formula  symmetry  functional  remark  formation energy [eV per atom]
HgZn2S2Te  #156  r²SCAN-L  doubtful: it includes the strain energy of another functional's geometry  -0.51